DFT results

Within r²SCAN, crystalline NbTi on amorphous HfO2 with 2 O/nm² between them (remark: a learned potential made the glass) is found to have a work function of the parted electrode of 4.233 eV and a unrelaxed work of separation of 3.393 J/m².
crystalline WZrN₂/a-HfSiO₄ was studied in r²SCAN (remark: a learned potential made the glass), where its work function of the parted electrode equals 4.367 eV and its unrelaxed work of separation equals 0.963 J/m².
crystalline Au3V on amorphous ZrO2 was studied in r²SCAN (remark: a learned potential made the glass), where its work function of the parted electrode equals 4.768 eV and its unrelaxed work of separation equals 1.573 J/m².
La₃Cr/a-Al₂O₃ was studied in r²SCAN (remark: a learned potential made the glass), where its work function of the parted electrode equals 2.657 eV.
Within r²SCAN, Tc₃Pt/a-ZrO₂ (remark: a learned potential made the glass) is found to have a work function of the parted electrode of 4.451 eV and a unrelaxed work of separation of 2.481 J/m².
crystalline Au/a-ZrO₂ was studied in r²SCAN (remark: a learned potential made the glass), where its work function of the parted electrode equals 5.264 eV and its unrelaxed work of separation equals 0.383 J/m².
Within r²SCAN, crystalline W/a-Al₂O₃ (remark: a learned potential made the glass) is found to have a work function of the parted electrode of 4.778 eV and a unrelaxed work of separation of 2.535 J/m².
Within r²SCAN, Ti₃Ru/a-Al₂O₃ (remark: a learned potential made the glass) is found to have a work function of the parted electrode of 3.549 eV and a unrelaxed work of separation of 3.795 J/m².
Within r²SCAN, crystalline Nb₃Mo/a-Al₂O₃ (remark: a learned potential made the glass) is found to have a work function of the parted electrode of 4.445 eV and a unrelaxed work of separation of 2.999 J/m².
Within r²SCAN, largely disordered Lu₃Cu/a-HfO₂, with 4.5 O/nm² at the interface (remark: a learned potential made the glass) is found to have a work function of the parted electrode of 3.338 eV.
crystalline NbTaC2 on amorphous ZrO2 was studied in r²SCAN (remark: a learned potential made the glass), where its work function of the parted electrode equals 3.568 eV and its unrelaxed work of separation equals 2.068 J/m².
crystalline HfMoN₂/a-HfO₂, with 4.5 O/nm² at the interface was studied in r²SCAN (remark: a learned potential made the glass), where its work function of the parted electrode equals 5.893 eV.
Within r²SCAN, crystalline Ru3Ni on amorphous ZrO2 with 7 O/nm² between them (remark: a learned potential made the glass) is found to have a work function of the parted electrode of 6.102 eV and a unrelaxed work of separation of 2.038 J/m².
Within r²SCAN, crystalline Ta3WN4 on amorphous HfO2 with 4.5 O/nm² between them (remark: a learned potential made the glass) is found to have a work function of the parted electrode of 6.320 eV.
IrNb/a-HfO₂ was studied in r²SCAN (remark: a learned potential made the glass), where its work function of the parted electrode equals 3.865 eV and its unrelaxed work of separation equals 3.324 J/m².
Ti₃W/a-Al₂O₃ was studied in r²SCAN (remark: a learned potential made the glass), where its work function of the parted electrode equals 3.533 eV and its unrelaxed work of separation equals 3.778 J/m².
CdIr/a-ZrO₂ was studied in r²SCAN (remark: a learned potential made the glass), where its work function of the parted electrode equals 4.007 eV and its unrelaxed work of separation equals 0.823 J/m².
RhSc/a-HfO₂ was studied in r²SCAN (remark: a learned potential made the glass), where its work function of the parted electrode equals 3.169 eV and its unrelaxed work of separation equals 3.598 J/m².
Within r²SCAN, Rh₃Zn/a-ZrO₂ (remark: a learned potential made the glass) is found to have a work function of the parted electrode of 4.522 eV and a unrelaxed work of separation of 1.541 J/m².
Within r²SCAN, crystalline CuRh/a-HfO₂, with 4.5 O/nm² at the interface (remark: a learned potential made the glass) is found to have a work function of the parted electrode of 5.962 eV and a unrelaxed work of separation of 2.581 J/m².
Within r²SCAN, largely disordered Pb/a-HfO₂, with 2 O/nm² at the interface (remark: a learned potential made the glass) is found to have a work function of the parted electrode of 4.691 eV and a unrelaxed work of separation of 2.234 J/m².
CaTa on amorphous Al2O3 was studied in r²SCAN (remark: a learned potential made the glass), where its work function of the parted electrode equals 2.798 eV and its unrelaxed work of separation equals 2.730 J/m².
crystalline NbTiN2 on amorphous Al2O3 with 4.5 O/nm² between them was studied in r²SCAN (remark: a learned potential made the glass), where its work function of the parted electrode equals 5.887 eV.
crystalline Ru₃Zr/a-Al₂O₃, with 4.5 O/nm² at the interface was studied in r²SCAN (remark: a learned potential made the glass), where its work function of the parted electrode equals 3.922 eV and its unrelaxed work of separation equals 2.837 J/m².